DFT results

Task: estimate the a hydrogen-like model (on r²SCAN+rVV10's band mass) result for Se on As's site in CdIn4As4S (space group R3m) (remark: a hydrogen-like estimate).
Answer: depth of the defect donor level from the conduction band edge (HSE06 hybrid functional) 0.00 eV and HSE06 depth of the defect's deepest level from the nearer band edge 0.00 eV

Task: estimate the the study of a defect in HSE06 (with r²SCAN+rVV10's lattice and size correction) result for the Cu interstitial in α-molybdic oxide (space group Pnma, orthorhombic).
Answer: depth of the defect donor level from the conduction band edge (HSE06 hybrid functional) 0.32 eV and HSE06 depth of the defect's deepest level from the nearer band edge 1.34 eV

Task: estimate the the study of a defect in HSE06 (with r²SCAN's lattice and size correction) result for Mo at the Ge position in ordered ZnGe0.5Si0.5N2 (space group P2_1, monoclinic).
Answer: depth of the defect donor level from the conduction band edge (HSE06 hybrid functional) 1.44 eV and HSE06 depth of the defect's deepest level from the nearer band edge 1.77 eV

Q: What does a hydrogen-like model (on r²SCAN+rVV10's band mass) give for the H interstitial in Hg3SeS2 (space group Cc, monoclinic) (remark: a hydrogen-like estimate)?
A: The depth of the defect donor level from the conduction band edge (HSE06 hybrid functional) is 0.00 eV and the HSE06 depth of the defect's deepest level from the nearer band edge is 0.00 eV.

Q: What does a hydrogen-like model (on r²SCAN's band mass) give for Bi at the Mg position in InMg2SbN4 (space group Pmn2_1, orthorhombic) (remark: a hydrogen-like estimate)?
A: The depth of the defect donor level from the conduction band edge (HSE06 hybrid functional) is 0.03 eV.

Q: What does the study of a defect in HSE06 (with r²SCAN's lattice and size correction) give for Te at the Ta position in barium metatantalate (space group P-31m, trigonal)?
A: The depth of the defect donor level from the conduction band edge (HSE06 hybrid functional) is 2.48 eV, the HSE06 defect acceptor level above the VBM is 3.49 eV and the HSE06 depth of the defect's deepest level from the nearer band edge is 2.48 eV.

Q: What does the study of a defect in HSE06 (with r²SCAN's lattice and size correction) give for Rh at the Zr position in cubic zirconium tungstate (space group P2_13, cubic)?
A: The depth of the defect donor level from the conduction band edge (HSE06 hybrid functional) is 4.28 eV, the HSE06 defect acceptor level above the VBM is 1.75 eV and the HSE06 depth of the defect's deepest level from the nearer band edge is 1.75 eV.

Task: estimate the the study of a defect in HSE06 (with r²SCAN+rVV10's lattice and size correction) result for vanadium at the As position in SbAsSe3 (space group Pnma, orthorhombic).
Answer: depth of the defect donor level from the conduction band edge (HSE06 hybrid functional) 0.98 eV, HSE06 defect acceptor level above the VBM 0.67 eV and HSE06 depth of the defect's deepest level from the nearer band edge 0.32 eV

Task: estimate the a hydrogen-like model (on r²SCAN's band mass) result for Sn at the In position in Al2InN3 (space group Cmc2_1, orthorhombic) (remark: a hydrogen-like estimate).
Answer: depth of the defect donor level from the conduction band edge (HSE06 hybrid functional) 0.04 eV and HSE06 depth of the defect's deepest level from the nearer band edge 0.04 eV

Task: estimate the the study of a defect in HSE06 (with r²SCAN's lattice and size correction) result for interstitial O in Tm2TiO5 (space group Pnma) (remark: 4f levels left out).
Answer: depth of the defect donor level from the conduction band edge (HSE06 hybrid functional) 5.13 eV, HSE06 defect acceptor level above the VBM 2.62 eV and HSE06 depth of the defect's deepest level from the nearer band edge 2.62 eV

Q: What does a hydrogen-like model (on r²SCAN+rVV10's band mass) give for I at the Te position in sulphotsumoite (Bi3Te2S) (remark: a hydrogen-like estimate)?
A: The depth of the defect donor level from the conduction band edge (HSE06 hybrid functional) is 0.00 eV and the HSE06 depth of the defect's deepest level from the nearer band edge is 0.00 eV.

Q: What does the study of a defect in HSE06 (with r²SCAN's lattice and size correction) give for Tc at the Zr position in ordered Hf0.875Zr0.125O2 (space group P-1, triclinic)?
A: The depth of the defect donor level from the conduction band edge (HSE06 hybrid functional) is 3.78 eV, the HSE06 defect acceptor level above the VBM is 4.34 eV and the HSE06 depth of the defect's deepest level from the nearer band edge is 1.85 eV.